First-principles data

Task: estimate the LAK ΔSCF on r2SCAN geometries result for an In atom (with a share of the trapped electrons; neighbours O at 2.13 and 2.27 Å; H at 2.34 Å; nearest metal Zn at 2.58 Å; 2.34 Å from the defect) at an O vacancy holding one H (charge -1; as H on metal; the missing O was bonded to 2 In and 2 Zn; nearest metals Zn at 1.7 Å, Zn at 1.9 Å, In at 2.7 Å, In at 2.7 Å and Ga at 3.2 Å) in amorphous phase of InGaZnO$_4$ (270 K/ps quench) (remark: not checked against measurements; a learned potential made the glass; metals trap two of the electrons, and in HSE06 such forms are almost never as stable as charge +1; includes a lasting rearrangement of the glass; without the cell's charged background, about 0.2 eV higher per unit of positive charge).
Answer: XPS chemical shift ΔE$_b$ of the In 3d level relative to its mean in the defect-free film 0.32 eV